Calculated properties

* monoclinic La4H8BrCl3 (space group Pm, monoclinic): r2SCAN+D3(BJ) atomic volume 18 A^3/atom
* orthorhombic CsLiCu2Br4(001) slab (space group I222, orthorhombic), 13.5 Å thick: HSE calculated minimum direct band gap 3.883 eV
* trigonal SrGa2Si2 (space group P-3m1, trigonal): GGA-PBEsol calculated band gap 0.0 eV
* tetragonal Fe3Co3Pt2Ni2(110) slab (space group P4mm, tetragonal), 7.9 Å thick: r²SCAN E_surf 2.4 J m⁻²
* Mg3RhPt2In3 (space group P31m), neutral Pt-on-Rh antisite, 54-atom cell, from the pure elements: r²SCAN (remark: doubtful: it includes the strain energy of another functional's geometry) formation energy E_f -0.4 eV
* tetragonal Ca2CuFeO3S(100) slab (space group P4/nmm, tetragonal), 7.5 Å thick: r²SCAN highest spin magnetic moment among all atomic sites 3.893 Bohr magnetons
* triclinic NbMoS3Se (space group P1, triclinic): rev-vdW-DF2 density of states within about 0.4 eV of the Fermi energy 0.538 states/eV per atom
* trigonal CsRbCd2P2(11-20) slab (space group P-3m1, trigonal), 6.6 Å thick: HSE E_surf 0.4 J m⁻²
* orthorhombic La2Pd4InAl3 (space group C222, orthorhombic): GGA-PBEsol density of states within about 0.4 eV of the Fermi energy 0.682 states/eV per atom
* Fe5Co6Al, thin (001)-oriented layer, thickness ≈ 12 Å, indexed as {110} in the underlying cubic cell, Ir substituted for the outermost Co: PBEsol+DMFT highest long-lived on-site d-electron moment in the paramagnetic (PM) phase 2.549 Bohr magnetons, largest instantaneous d-shell magnetic moment 2.782 Bohr magnetons
* tetragonal FeIr2Ni (space group I-4m2, tetragonal): HSE calculated band gap 0.0 eV
* monoclinic Ti8PdSi2Sb4 (space group C2, monoclinic), neutral O interstitial (O_i), vs. pure elements, 30 atoms/cell: HSE (remark: doubtful: it includes the strain energy of another functional's geometry) formation energy E_f -2.6 eV